RPBE//rev-vdW-DF2 gives the reaction CHCHCCHCH* → CHCHCCHC* + H* on Ni(111) (remark: not checked against measurements) a ΔE_rxn (species adsorbed separately) of 0.17 eV.

BEEF-vdW on rev-vdW-DF2 geometries predicts that an ordered monolayer of the thiol C6H5F9S (R-SH → RS* + H*, R = 1H,1H,2H,2H-perfluorohexyl, H* on a surface anion) on bare monoclinic WO₃(001) substrate (molecules packed at 1.84 per nm², 1 to a cell) (remark: this kind of calculation missed its lab check; such changes were mostly too negative; protons moved, so the layer isn't quite the equation's product) has a vacuum level shift ΔE_vac on coating, excluding band bending of -0.44 eV.

r²SCAN-D4//ωB97X-D3(BJ) predicts that the SbCl(NCO)⁺ + Cl + 2e⁻ channel in electron ionization of gaseous SbCl₂(NCO) (remark: not checked against measurements) has an E_th (thermochemical, 0 K) of 11.55 eV.

r²SCAN+rVV10 predicts that MoOF4 adsorbed on a full inhibitor layer of bis(dimethylamino)dimethylsilane (bound by SiMe2(NMe2)2 + H* → SiC4H12N* + C2H7N; 2.1 per nm²) on amorphous SiO2 with 4.1 OH per nm² (1.45 nm² cell) (remark: one patch of a glass that a learned potential made; the slab has a lower form) has a nearest-neighbor distance from the molecule's Mo to inhibitor N of 2.51 Å, a z(Mo, precursor) − z(top heavy atom, undisturbed layer) of 2.2 Å and an adsorbate net charge from Bader analysis of -0.14 e.

r²SCAN ΔSCF on r²SCAN+rVV10 geometries gives a Si atom (in C3H9Si; bonded to 3 C, and to O of the surface) of the adsorbed product of the step O-H* + SiMe3(NMe2) → O-SiMe3* + HNMe2 on GaN(0001) with H₂O adsorbed on a quarter of the first-layer Ga atoms and OH on all the others (at a coverage of 0.95/nm²) (remark: not checked against measurements; the slab has an unscreened polarization field; the surface is metastable, as it has a lower form; the product may have lower forms) a Si 2p3/2 binding energy minus that of Si coordinated by one N and 3 C in gas-phase N-(trimethylsilyl)dimethylamine of -0.57 eV, an initial-state part of the Si 2p3/2 shift (relative to Si bonded to N and 3 C in gaseous SiMe3(NMe2)) of 0.40 eV and a final-state (screening) part of the Si 2p3/2 shift (relative to Si bonded to N and 3 C in gaseous SiMe3(NMe2)) of -0.97 eV.

DFT (r2SCAN) gives interstitial hydrogen near the interface between SiO₂ and Si(110) (5.2 Å into the amorphous SiO2 from interface 2, bonded to 1 O at charge +1, bonded to 1 Si at charge -1, Fermi level at the VBM of Si, against H2 molecules) (remark: one site in one model; a lower state of another sort isn't counted; not checked against measurements) a formation energy, charge state 0 of 2.33 eV.

PBE0-D3(BJ)/SMD//B3LYP-D4 gives the aqueous Si(NH₂)₃-N(CH₃)SiH₃ + H₃PO₄ reaction (Si–N cleavage, SiCN cluster model) (microsolvated by 3 extra waters, 1 mol/L etchant, associative route, not the most favorable path found) (remark: this method missed its lab check; ωB97M-V's Si-N barriers are far below those from measured etch rates) a Gibbs free energy barrier at 25 °C (largest rise from the reactants or any preceding minimum) of 31.8 kJ/mol.

r²SCAN + T-matrix and Boltzmann transport predicts that a Fe substitutional on Si in 4H-carborundum (4H phase, h site of the Si sublattice, -1 charge state, spin moment 5 μ_B, excluding scattering by free carriers, isotropic average) (remark: this method missed its lab check on dopants that give free carriers; the defect's scattering is probably a little low; leaves out scattering by the defect's spin or reorientation) has a critical defect density n_c for a 10% loss of lattice thermal conductivity (LTC) at 300 K of 5.9e+18 per cm³ and a critical defect density n_c for a 50% loss of lattice thermal conductivity (LTC) at 300 K of 1.3e+20 per cm³.